Crystal	Symmetry	Case	Theory	Remark	Result
aqueous cleavage of the Ge-H bond of GeH<sub>3</sub>-H by HF with H<sub>3</sub>O⁺	-	3 further explicit waters, etchant at 1 mol/L, its parts already together, direct path with no adduct	r²SCAN-D4/SMD//B3LYP-D4	this method missed its lab check; ωB97M-V's barriers for Ge and SiGe are far above those from measured etch rates	free energy of activation ΔG<sub>act</sub> (25 °C, max. rise from reactants or any prior minimum) 119.9 kJ mol⁻¹; log10(k<sub>Eyring</sub>/s⁻¹) per bond at 25 °C with 1 mol/L pre-associated etchant -8.2
an O vacancy with added H near the interface of SiO2 on GaN(1-100)	-	0.7 Å into the amorphous SiO2 from interface 1	r2SCAN	one site in one model; the passivant doesn't stay bonded at the defect; its depth differs with its charge; not checked against measurements	binding energy with respect to atomic H (positive = exothermic binding), q = +2 → +2 3.20 eV
a bilayer of WSSe (S-W-Se from the bottom) on WSSe (Se-W-S from the bottom) with its upper layer shifted 1/6 of the cell's long diagonal from AbA AbA stacking	-	under a vertical pressure of 4 GPa, sites lettered from the bottom, anions in capitals, AbA BcB is at 1/3	r²SCAN+rVV10	not checked against measurements	generalized stacking fault energy (enthalpy) relative to AbA BcB 120.10 meV per unit cell; vertical distance between the nearest atomic planes of adjacent layers 3.077 Å; electrostatic potential jump from the vacuum below to the vacuum above -23.8 mV
hexagonal La<sub>2</sub>O<sub>3</sub>	P-3m1, #164	nitrogen-germanium pair (N<sub>O</sub>–Ge<sub>La</sub>), charge +1, spin 1/2, on the O site with 4 La at a mean 2.39 Å, about C1 symmetry, nucleus: O with 5 La at 2.41 to 2.90 Å and 1 N at 2.75 Å, 2.75 Å from the atom with the most spin	r²SCAN on HSE06 geometries	this charge is never the stable one; in a test radical the isotropic part was over 25% off the all-electron value	¹⁷O Fermi contact term -31.4 MHz; ¹⁷O dipolar hyperfine coupling T (A∥ = a<sub>iso</sub> + 2T) -21.3 MHz